Calculated properties

crystal & case & functional & remark & total electron-impact ionization cross section at 50 eV [Å²] & total electron-impact ionization cross section at 70 eV [Å²] & total electron-impact ionization cross section at 100 eV [Å²] & total electron-impact ionization cross section at 200 eV [Å²] & total electron-impact ionization cross section at 500 eV [Å²] & total electron-impact ionization cross section at 1000 eV [Å²] \\
\hline
gaseous HfCpCl & name: chloro(cyclopentadienyl)hafnium & binary-encounter-Bethe (BEB) theory on G0W0 levels//ωB97X-D3(BJ) & not checked against measurements; a ground state's spin is unsure; spin-contaminated & 20.5 & 21.0 & 20.0 & 15.4 & 8.83 & 5.31 \\
gaseous Ir(iPr-amd)(CO) & name: carbonyl(N,N'-diisopropylacetamidinato)iridium & binary-encounter-Bethe (BEB) theory on G0W0 levels//ωB97X-D3(BJ) & not checked against measurements & 37.0 & 38.9 & 37.8 & 30.1 & 17.7 & 10.7 \\
gaseous Ge(SiH3)3 & name: tris(silyl)germanium & binary-encounter-Bethe (BEB) theory on G0W0 levels//ωB97X-D3(BJ) & not checked against measurements & 18.6 & 18.3 & 16.7 & 12.0 & 6.52 & 3.83 \\
gaseous Hf(NH2) & name: amidohafnium & binary-encounter-Bethe (BEB) theory on G0W0 levels//ωB97X-D3(BJ) & not checked against measurements & 10.2 & 9.93 & 9.14 & 6.82 & 3.86 & 2.31 \\
gaseous TiCp(OH) & name: (cyclopentadienyl)(hydroxo)titanium & binary-encounter-Bethe (BEB) theory on G0W0 levels//ωB97X-D3(BJ) & not checked against measurements & 17.7 & 18.6 & 18.2 & 14.6 & 8.67 & 5.28 \\
gaseous PtMe2(cod) & name: (1,5-cyclooctadiene)dimethylplatinum & binary-encounter-Bethe (BEB) theory on G0W0 levels//ωB97X-D3(BJ) & not checked against measurements & 35.3 & 36.8 & 35.4 & 27.8 & 16.2 & 9.77 \\
gaseous Rh(CO)(NH3) & name: ammine(carbonyl)rhodium & binary-encounter-Bethe (BEB) theory on G0W0 levels//ωB97X-D3(BJ) & not checked against measurements & 13.8 & 14.5 & 14.2 & 11.6 & 6.99 & 4.28 \\
gaseous Ge(NMe2)2 & name: bis(dimethylamido)germanium & binary-encounter-Bethe (BEB) theory on G0W0 levels//ωB97X-D3(BJ) & not checked against measurements & 20.4 & 21.3 & 20.5 & 15.9 & 9.22 & 5.55 \\
gaseous ZrEtCl & name: chloro(ethyl)zirconium & binary-encounter-Bethe (BEB) theory on G0W0 levels//ωB97X-D3(BJ) & not checked against measurements; a ground state's spin is unsure & 15.8 & 16.1 & 15.2 & 11.6 & 6.61 & 3.96 \\
gaseous SnMe2(vinyl) & name: dimethyl(vinyl)tin & binary-encounter-Bethe (BEB) theory on G0W0 levels//ωB97X-D3(BJ) & not checked against measurements & 16.2 & 16.6 & 15.7 & 11.9 & 6.74 & 4.03 \\
gaseous In(allyl)Me & name: (allyl)(methyl)indium & binary-encounter-Bethe (BEB) theory on G0W0 levels//ωB97X-D3(BJ) & not checked against measurements & 16.1 & 16.8 & 16.1 & 12.7 & 7.53 & 4.60 \\
gaseous SiCl2(PMe3) & name: dichloro(trimethylphosphine)silicon & binary-encounter-Bethe (BEB) theory on G0W0 levels//ωB97X-D3(BJ) & not checked against measurements & 23.8 & 24.3 & 22.9 & 17.4 & 9.83 & 5.86 \\
gaseous Hf(NMe2)2(OH)2 & name: bis(dimethylamido)dihydroxohafnium & binary-encounter-Bethe (BEB) theory on G0W0 levels//ωB97X-D3(BJ) & not checked against measurements & 25.0 & 26.6 & 26.1 & 20.9 & 12.4 & 7.54 \\
gaseous Zr(NEtMe)3 & name: tris(ethylmethylamido)zirconium & binary-encounter-Bethe (BEB) theory on G0W0 levels//ωB97X-D3(BJ) & not checked against measurements & 40.1 & 41.8 & 40.3 & 31.5 & 18.3 & 11.0 \\
gaseous Rh(Me-amd)(C2H4) & name: (N,N'-dimethylacetamidinato)(ethylene)rhodium & binary-encounter-Bethe (BEB) theory on G0W0 levels//ωB97X-D3(BJ) & not checked against measurements & 29.4 & 30.8 & 29.8 & 23.7 & 13.9 & 8.44 \\
gaseous Mo(NtBu)(NH2) & name: amido(tert-butylimido)molybdenum & binary-encounter-Bethe (BEB) theory on G0W0 levels//ωB97X-D3(BJ) & not checked against measurements & 22.5 & 23.5 & 22.7 & 17.9 & 10.4 & 6.32 \\